{"formula": "Cd3Mg2Se3Te2(11-20)", "sg": "R3m", "case": "4.4 Å thick film", "xc": "GGA-PBEsol", "valence band maximum below the vacuum level [eV]": 5.79}
{"formula": "Br6CdMn2", "sg": "C2/m", "case": "2D sheet, 1-layer", "xc": "rev-vdW-DF2", "valence band maximum below the vacuum level [eV]": 6.18}
{"formula": "α-C3Mg2(100)", "case": "15.8 Å thick film", "xc": "TASK", "valence band maximum below the vacuum level [eV]": 4.70}
{"formula": "As2BaGe(110)", "sg": "I-42d", "case": "7.9 Å thick film", "xc": "r²SCAN", "valence band maximum below the vacuum level [eV]": 4.06}